{"compound": "rearranged form of bare β-Si3N4(0001)", "system": "one impact of a neutral 25 eV H atom, incident along the normal, on a line that passes 1.78 Å from N 0.8 Å below the top and 0.46 Å from Si 1.9 Å below the top, slab at 0 K", "method": "r2SCAN molecular dynamics", "remark": "one trajectory, not a mean", "maximum depth d_max of H below the topmost host atom (negative above it) [Å]": 1.46, "closest approach d_min of the incident particle to any N atom [Å]": 1.05, "closest approach d_min of the incident particle to any Si atom [Å]": 0.79, "largest kinetic energy acquired by a recoiling Si atom of the target [eV]": 1.40, "largest kinetic energy acquired by a recoiling N atom of the target [eV]": 0.35}
{"compound": "Si(100)-(2×1), with one H on each dimer atom", "system": "one impact of a neutral 25 eV H atom, incident along the normal, on a line that passes 1.92 Å from Si 1.2 Å below the top and 0.14 Å from Si 2.5 Å below the top, slab at 0 K", "method": "r2SCAN molecular dynamics", "remark": "the pseudopotentials make the closest collision's repulsion too low; one trajectory, not a mean", "maximum depth d_max of H below the topmost host atom (negative above it) [Å]": 1.80, "closest approach d_min of the incident particle to any H atom [Å]": 0.52, "closest approach d_min of the incident particle to any Si atom [Å]": 0.69, "largest kinetic energy acquired by a recoiling Si atom of the target [eV]": 3.13, "largest kinetic energy acquired by a recoiling H atom of the target [eV]": 1.37}